Calculated properties

FeZn2 in P4/mmm, (100) surface / DFT (r2SCAN) / work function 4.0 eV